First-principles data

LaYAl2O6 [Fm-3m]
functional: MACE-MPA-0 (machine-learned potential)
softest optical mode frequency at q = 0 (negative if unstable): -224.7 cm^-1

HfZrO4 [P-4m2], -1.6% uniaxial strain along [110]
functional: PBE
remark: doubtful
directionally averaged hole effective mass (harmonic mean): 1.258 m_e

ordered Hf₀.₅Ti₀.₅O₂ [Pmmm, No. 47], under uniaxial strain of +1.5% in the [010] direction
functional: PBE
remark: doubtful
conduction-band effective mass: 1.02 m_e

Au₃Cu₅Sb₈ [P-3m1, No. 164], +2% biaxial strain parallel to (0001)
functional: MACE-MPA-0 (machine-learned potential)
E(ε) − E(0): 6.230 meV per atom
direction-averaged in-plane stress σip (positive for tension): 2.321 GPa

cubic Br₃CsSn
functional: LDA
Hill-averaged Poisson ratio: 0.315
longitudinal wave speed cL in a polycrystal: 2.982 km s⁻¹
polycrystalline transverse sound velocity: 1.550 km s⁻¹
θD from elastic constants: 155.3 K

rhombohedral Sb [R-3m], +2% biaxial strain in the (0001) plane, other dimensions held
functional: PBE
softest optical mode frequency at q = 0 (negative if unstable): 99.35 cm^-1

C₃Nb₂Ta [R32, No. 155], under uniaxial strain of +3% in the [0001] direction
functional: PET-MAD-S 1.6 (machine-learned potential)
mean atomic volume: 12 Å3/atom

TiCoAl2 [Fm-3m]
functional: MACE-MPA-0 (machine-learned potential)
remark: doubtful: the cell is unstable against strain in DFT
Hill-averaged shear modulus GH: 33.89 GPa
polycrystalline Young's modulus (Hill): 94.29 GPa
elastic modulus C11: 161.3 GPa
elastic modulus C12: 135.9 GPa
elastic modulus C44: 63.81 GPa
Hill-averaged Poisson ratio: 0.391